[r2SCAN+rVV10] SbTa in #129: average interband ε₂ between 800 and 2500 nm = 41
[r2SCAN meta-GGA] La3Sn2Zn4 in #12: average interband ε₂ between 800 and 2500 nm = 28
[r2SCAN meta-GGA] CoNi2Ti in #123: average interband ε₂ between 800 and 2500 nm = 29
[r2SCAN+rVV10] La5Se6Sr in #12: average interband ε₂ between 800 and 2500 nm = 4.9
[r2SCAN meta-GGA] Ag6Au3In2 in #12: average interband ε₂ between 800 and 2500 nm = 34
[r2SCAN meta-GGA] lanthanum nickel borocarbide in #139: average interband ε₂ between 800 and 2500 nm = 12
[r2SCAN meta-GGA] MgPd3Sn3 in #148: average interband ε₂ between 800 and 2500 nm = 13
[r2SCAN meta-GGA] MgSc8S4 in I4/m: average interband ε₂ between 800 and 2500 nm = 31
[r2SCAN meta-GGA] Hf4VIr3 in I4/mmm: average interband ε₂ between 800 and 2500 nm = 40
[r2SCAN meta-GGA] As4Ca2HfTi in #10: average interband ε₂ between 800 and 2500 nm = 15
[r2SCAN meta-GGA] AuCuV2 in #99: average interband ε₂ between 800 and 2500 nm = 32
[r2SCAN meta-GGA] MnRu2V3 in #123: average interband ε₂ between 800 and 2500 nm = 38
[r2SCAN meta-GGA] AsBNb2 in #194: average interband ε₂ between 800 and 2500 nm = 37
[r2SCAN meta-GGA] C2Cr2La in #70: average interband ε₂ between 800 and 2500 nm = 30
[r2SCAN meta-GGA] NbPd12Ga3 in P4/mmm: average interband ε₂ between 800 and 2500 nm = 38
[r2SCAN meta-GGA] Zr6ZnC4 in Cmcm: average interband ε₂ between 800 and 2500 nm = 27
[r2SCAN meta-GGA] In3Mg2Sr2 in #63: average interband ε₂ between 800 and 2500 nm = 21
[r2SCAN meta-GGA] ErNiSi2 in #63: average interband ε₂ between 800 and 2500 nm = 21
[r2SCAN meta-GGA] AsBa2Pt8 in #38: average interband ε₂ between 800 and 2500 nm = 41
[r2SCAN meta-GGA] Ge2In3PdSc3 in #189: average interband ε₂ between 800 and 2500 nm = 22
[r2SCAN meta-GGA] CuNY2 in #63: average interband ε₂ between 800 and 2500 nm = 19
[r2SCAN meta-GGA] AgLaMgY in #216: average interband ε₂ between 800 and 2500 nm = 31
[r2SCAN meta-GGA] Rh2ZnZr2 in #71: average interband ε₂ between 800 and 2500 nm = 36
[r2SCAN meta-GGA] Zr3Ru4In in R-3m: average interband ε₂ between 800 and 2500 nm = 24
[r2SCAN meta-GGA] Hf5Ti5Si6 in Amm2: average interband ε₂ between 800 and 2500 nm = 29
[r2SCAN meta-GGA] C2Ta3 in #167: average interband ε₂ between 800 and 2500 nm = 25
[r2SCAN meta-GGA] Ga4YZr in #119: average interband ε₂ between 800 and 2500 nm = 23
[r2SCAN meta-GGA] BaPtSn2 in #63: average interband ε₂ between 800 and 2500 nm = 20
[r2SCAN meta-GGA] AlCrHf2 in #123: average interband ε₂ between 800 and 2500 nm = 19
[r2SCAN meta-GGA] Ga2Ir3La3 in #63: average interband ε₂ between 800 and 2500 nm = 45
[r2SCAN meta-GGA] CaNi8Sc3 in #160: average interband ε₂ between 800 and 2500 nm = 52
[r2SCAN meta-GGA] CoLaNSi in #129: average interband ε₂ between 800 and 2500 nm = 9.0